Relaxed structures from a DFT study of interstitial Ag in HfZrO4 (P-1)

They can include metastable forms and reference structures, such as a clean host or a free molecule. Learned potentials proposed many of the starting structures, and made any amorphous part.

A periodic cell (AgHf12O48Zr12, charge -2, net moment 1 μB), relaxed in DD-RSH-CAM with forces of up to 0.15 eV/Å left:
73
Lattice="-6.0065 5.1987 -5.2178 -6.0416 -5.2094 -5.2139 -3.3502 0.0228 10.493" pbc="T T T"
O -8.524 -0.838 -7.007
Zr -10.194 0.283 -6.793
Hf -7.526 2.75 -6.385
Hf -7.368 -2.389 -6.319
O -9.018 1.543 -5.725
O -10.956 -1.236 -5.334
O -6.449 -3.877 -5.179
O -6.251 1.199 -5.063
O -11.419 1.319 -5.057
O -8.188 3.529 -4.456
O -8.167 -1.684 -4.433
Hf -9.849 -2.788 -4.132
Hf -9.823 2.372 -4.051
Zr -6.947 -0.257 -3.674
Zr -12.072 -0.197 -3.681
O -8.599 0.931 -3.267
O -5.398 -1.368 -2.711
O -10.504 -1.314 -2.713
O -5.412 3.73 -2.734
O -5.832 -3.873 -2.474
O -5.829 1.287 -2.453
O -10.948 1.346 -2.448
O -12.834 -0.904 -1.801
O -7.701 -0.918 -1.789
O -2.564 -0.867 -1.849
O -7.66 4.32 -1.844
Zr -9.368 0.238 -1.459
Zr -4.253 0.215 -1.502
Hf -6.475 -2.396 -1.072
Hf -6.46 2.838 -1.086
O -8.194 -3.474 -0.768
O -3.1 1.764 -0.823
O -8.159 1.722 -0.741
O -4.923 -1.263 -0.115
O -10.04 -1.242 -0.091
O -5.37 1.297 0.139
O -10.498 1.364 0.153
O -7.243 -1.689 0.806
Ag -13.456 -0.226 0.796
O -7.222 3.535 0.785
O -12.211 -1.978 0.921
Hf -8.965 -2.781 1.107
Hf -8.908 2.42 1.113
Zr -0.889 -0.209 1.45
Zr -6.048 -0.191 1.52
Zr -11.051 -0.07 1.683
O -7.776 -4.286 1.826
O -7.707 0.931 1.837
O -2.604 0.928 1.807
O -12.432 1.674 2.369
O -9.643 3.892 2.445
O -4.477 -1.312 2.508
O -9.531 -1.331 2.58
O -10.129 -3.807 2.704
O -4.906 1.383 2.742
O -9.909 1.372 2.829
O -6.736 -0.809 3.383
Zr -8.581 -4.95 3.692
Zr -3.327 0.245 3.689
Zr -8.447 0.205 3.773
Hf -5.596 -2.331 4.134
Hf -5.57 2.826 4.176
O -7.372 -3.284 4.33
O -7.283 1.713 4.478
O -9.31 3.839 5.032
O -3.999 -1.233 5.089
O -9.174 -1.257 5.173
O -4.446 1.272 5.323
O -6.377 -1.554 5.914
Hf -7.979 -2.82 6.337
Hf -8.074 2.281 6.363
Zr -5.152 -0.187 6.723
O -6.914 0.834 7.087

A periodic cell (AgHf12O48Zr12, charge -3), relaxed in DD-RSH-CAM with forces of up to 0.12 eV/Å left:
73
Lattice="-6.0065 5.1987 -5.2178 -6.0416 -5.2094 -5.2139 -3.3502 0.0228 10.493" pbc="T T T"
O -8.579 -0.848 -7.039
Zr -10.275 0.217 -6.707
Hf -7.636 -2.517 -6.396
Hf -7.318 2.783 -6.309
O -9.131 1.772 -6.032
O -10.933 -1.284 -5.314
O -6.481 1.293 -5.174
O -6.243 -4.064 -5.04
O -11.382 1.272 -5.05
O -8.232 -1.707 -4.457
O -8.138 3.517 -4.413
Hf -9.809 2.399 -4.112
Hf -9.831 -2.867 -4.009
Zr -6.856 -0.26 -3.79
Zr -12.055 -0.223 -3.672
O -8.611 0.911 -3.393
O -5.377 -1.484 -2.696
O -10.491 -1.344 -2.685
O -5.374 3.841 -2.68
O -10.915 1.349 -2.456
O -5.79 1.329 -2.456
O -5.85 -3.913 -2.428
O -7.656 -0.921 -1.835
O -12.739 -0.848 -1.801
O -2.414 -0.827 -1.78
O -7.674 4.258 -1.754
Zr -4.123 0.247 -1.6
Zr -9.322 0.21 -1.528
Zr -14.461 0.166 -1.403
Hf -6.451 -2.371 -1.061
Hf -6.437 2.782 -1.044
O -8.153 -3.495 -0.696
O -8.149 1.688 -0.74
O -2.964 1.426 -0.406
O -10.013 -1.269 -0.117
O -4.918 -1.242 -0.088
O -10.446 1.244 0.119
O -5.399 1.322 0.213
O -12.39 -1.577 0.729
O -7.217 -1.681 0.827
O -7.207 3.488 0.834
Hf -8.92 2.369 1.141
Hf -8.897 -2.789 1.151
Zr -11.171 -0.189 1.522
Zr -0.91 -0.262 1.565
Zr -6.034 -0.199 1.581
O -7.714 -4.307 1.862
O -12.948 0.819 1.875
O -7.747 0.888 1.879
O -2.552 0.932 2.024
O -9.671 -1.333 2.441
O -4.464 -1.331 2.539
O -9.417 3.799 2.637
O -10.131 1.359 2.707
O -4.911 1.324 2.819
O -9.897 -3.846 2.86
O -6.788 -0.91 3.471
Zr -8.61 0.178 3.762
Zr -3.317 0.226 3.807
Hf -5.576 -2.4 4.203
Hf -5.579 2.842 4.173
O -7.33 1.857 4.414
O -7.282 -3.52 4.473
O -9.385 -1.469 5.002
O -3.989 -1.257 5.175
O -9.129 3.898 5.216
O -4.439 1.331 5.419
O -6.195 -2.01 6.13
Ag -7.344 -0.153 6.062
Hf -8.084 -2.897 6.345
Hf -7.946 2.386 6.39
Zr -4.919 -0.112 6.923
O -6.403 1.801 7.74

A periodic cell (AgHf12O48Zr12, atomic moments summing to 0.8 μB), relaxed in r2SCAN with forces of up to 0.13 eV/Å left:
73
Lattice="-6.0065 5.1987 -5.2178 -6.0416 -5.2094 -5.2139 -3.3502 0.0228 10.493" pbc="T T T"
O -8.562 -0.891 -7.062
Zr -10.301 0.219 -6.766
Hf -7.397 -2.365 -6.347
Hf -7.173 2.775 -6.17
O -8.817 1.457 -5.767
O -10.959 -1.25 -5.291
O -6.352 -3.952 -5.182
O -11.37 1.317 -5.087
O -6.174 1.281 -5.048
O -8.135 -1.72 -4.414
O -8.086 3.432 -4.38
Hf -9.856 -2.778 -4.093
Hf -9.813 2.363 -4.064
Zr -12.055 -0.199 -3.672
Zr -6.988 -0.195 -3.691
O -8.645 0.93 -3.271
O -5.485 -1.308 -2.771
O -10.474 -1.332 -2.683
O -5.341 3.847 -2.694
O -6.011 -3.874 -2.554
O -10.981 1.366 -2.444
O -5.821 1.387 -2.444
Ag -3.555 -2.351 -2.068
O -7.655 4.335 -1.77
O -7.683 -0.867 -1.745
O -12.777 -0.849 -1.74
O -2.306 -0.659 -1.626
Zr -14.521 0.235 -1.498
Zr -4.248 0.329 -1.455
Zr -9.382 0.237 -1.434
Hf -6.49 -2.389 -1.087
Hf -6.479 2.847 -1.046
O -8.214 -3.448 -0.79
O -3.111 1.847 -0.814
O -8.187 1.759 -0.734
O -10.045 -1.267 -0.064
O -4.885 -1.237 -0.089
O -10.52 1.308 0.18
O -5.383 1.312 0.158
O -7.209 -1.736 0.832
O -12.316 -1.779 0.871
O -7.218 3.485 0.86
Hf -8.945 -2.784 1.109
Hf -8.923 2.401 1.143
Zr -6.026 -0.212 1.543
Zr -0.919 -0.203 1.525
Zr -11.179 -0.206 1.561
O -12.976 0.795 1.731
O -7.79 -4.32 1.81
O -7.759 0.88 1.833
O -2.687 0.865 1.774
O -4.445 -1.353 2.539
O -9.57 -1.328 2.527
O -9.537 3.856 2.561
O -10.084 -3.797 2.728
O -10.05 1.372 2.809
O -4.953 1.378 2.762
O -6.742 -0.859 3.462
Zr -8.457 0.226 3.749
Zr -3.362 0.239 3.725
Hf -5.583 -2.366 4.188
Hf -5.577 2.836 4.168
O -7.338 -3.42 4.41
O -7.286 1.764 4.464
O -9.186 -1.26 5.115
O -4.021 -1.257 5.164
O -9.051 3.953 5.208
O -4.481 1.289 5.365
O -6.377 -1.695 6.068
Hf -8.174 -2.812 6.232
Hf -7.99 2.414 6.414
Zr -5.107 -0.172 6.787
O -6.864 0.866 7.1

A periodic cell (AgHf12O48Zr12, charge -2, atomic moments summing to 0.8 μB), relaxed in r2SCAN with forces of up to 0.23 eV/Å left:
73
Lattice="-6.0065 5.1987 -5.2178 -6.0416 -5.2094 -5.2139 -3.3502 0.0228 10.493" pbc="T T T"
O -8.562 -0.86 -7.033
Zr -10.286 0.208 -6.718
Hf -7.526 -2.45 -6.368
Hf -7.347 2.816 -6.325
O -9.13 1.788 -6.066
O -10.928 -1.28 -5.317
O -6.434 1.322 -5.189
O -6.284 -3.987 -5.074
O -11.408 1.295 -5.091
O -8.193 -1.708 -4.417
O -8.143 3.487 -4.415
Hf -9.853 -2.839 -4.053
Hf -9.843 2.418 -4.135
Zr -6.914 -0.214 -3.755
Zr -12.063 -0.201 -3.698
O -8.662 0.9 -3.447
O -5.405 -1.48 -2.711
O -10.472 -1.335 -2.698
O -5.353 3.824 -2.704
O -5.873 -3.902 -2.461
O -5.843 1.341 -2.5
O -10.962 1.391 -2.486
O -7.649 -0.859 -1.796
O -12.723 -0.785 -1.796
O -2.476 -0.816 -1.763
O -7.65 4.316 -1.747
Zr -4.189 0.281 -1.577
Zr -9.364 0.241 -1.527
Zr -14.47 0.201 -1.437
Hf -6.475 -2.373 -1.078
Hf -6.447 2.806 -1.076
O -8.194 -3.445 -0.769
O -8.19 1.77 -0.802
O -3.004 1.585 -0.534
O -10.005 -1.245 -0.113
O -4.919 -1.244 -0.105
O -10.485 1.276 0.096
O -5.413 1.321 0.138
O -12.397 -1.579 0.705
O -7.226 -1.71 0.818
O -7.212 3.477 0.832
Hf -8.931 -2.783 1.114
Hf -8.948 2.423 1.101
Zr -0.913 -0.255 1.542
Zr -11.168 -0.196 1.504
Zr -6.036 -0.196 1.532
O -7.759 -4.306 1.798
O -12.967 0.807 1.833
O -7.787 0.891 1.777
O -2.603 0.911 1.914
O -9.638 -1.327 2.46
O -4.449 -1.322 2.518
O -9.49 3.863 2.577
O -10.137 1.415 2.691
O -9.939 -3.819 2.83
O -4.956 1.361 2.76
O -6.786 -0.886 3.439
Zr -8.569 0.253 3.68
Zr -3.355 0.246 3.759
Hf -5.571 2.871 4.132
Hf -5.58 -2.377 4.176
O -7.359 1.932 4.308
O -7.311 -3.444 4.46
O -9.319 -1.371 5.051
O -4.013 -1.238 5.147
O -9.145 3.941 5.177
O -4.492 1.374 5.366
Ag -7.43 -0.218 6.012
O -6.179 -1.98 6.163
Hf -7.964 2.392 6.329
Hf -8.095 -2.91 6.367
Zr -5.022 -0.066 6.905
O -6.418 1.68 7.558
